amorphous SiO2 with 4.1 OH per nm², reaction O-H* + Mo(MeCp)(CO)2(NO) → O-Mo(CO)2(NO)* + MeCpH (Mo(MeCp)(CO)2(NO) = dicarbonyl(methylcyclopentadienyl)(nitrosyl)molybdenum) at a full inhibitor layer of (dimethylamino)trimethylsilane (bound by SiMe3(NMe2) + H* → SiC3H9* + C2H7N; 2.8 per nm²), less one molecule per cell,, 1.45 nm² cell, gas at 10 Pa by transition-state theory on rev-vdW-DF2//r2SCAN+rVV10 (remark: not checked against measurements; from a constrained structure, not a true saddle; includes a rearrangement of the surface; one patch of a glass that a learned potential made; the slab has a lower form; with estimated vibrations) -> log10(net TOF / s⁻¹) at 150 °C, without competing reactions -10.3, log10(net TOF / s⁻¹) at 250 °C, without competing reactions -8.6, log10(net TOF / s⁻¹) at 350 °C, without competing reactions -7.4
a-Si3N4 with 4.3 NH2/nm² and 4.3 NH/nm², MoO2Cl2 adsorbed on a full inhibitor layer of octylphosphonic acid (bound by OctPO3H2 + NH2* → PC8H18O3* + NH3; 4.3 per nm²), less one molecule per cell,, 1.16 nm² periodic slab model by transition-state theory on optB88-vdW//r2SCAN+rVV10 (remark: not checked against measurements; one patch of a glass that a learned potential made; the reference layer relaxed to a lower form; the slab has a lower form; with estimated vibrations) -> log10 of the first-order rate constant for molecular desorption in s⁻¹ at 250 °C 11.5, log10 of the first-order rate constant for molecular desorption in s⁻¹ at 400 °C 12.6
bare TiN(100), reaction C8H18O3P* + H2 → OctPO3H2 + H* at a full inhibitor layer of octylphosphonic acid (bound by OctPO3H2 → PC8H18O3* + ½ H2; 5.0 per nm²), 1.78 nm² cell, gas at 10 Pa by transition-state theory on optB88-vdW//r2SCAN+rVV10 (remark: r2SCAN+rVV10 missed its lab check on layers' densities and losses; the saddle may be that of another motion) -> activation energy for reaction out of the adsorbed state from the Arrhenius equation at 250 °C 1.67 eV, base-10 logarithm of the unimolecular rate constant from the adsorbed state in s⁻¹ at 250 °C -3.6, log10 kr (reverse reaction, kr in s⁻¹) at 250 °C 10.5, base-10 logarithm of the reactive sticking coefficient, 250 °C -39.3
a-MoO3 with 4.1 OH/nm² (Mo native oxide model), reaction [C4H9O3P]H* + Hf(NMe2)4 → [C4H9O3P]Hf(NMe2)3* + HNMe2 (Hf(NMe2)4 = tetrakis(dimethylamido)hafnium) at a full inhibitor layer of butylphosphonic acid (bound by BuPO3H2 + OH* → PC4H10O3* + H2O; 3.4 per nm²), 1.46 nm² periodic slab model by optB88-vdW//r2SCAN+rVV10 (remark: not checked against measurements; a chelated product may be lower; its electronic state is in doubt; may be too low, as electrons probably enter the slab's coarsely sampled conduction band; one patch of a glass that a learned potential made) -> ΔE, separated reactants → separated products -2.14 eV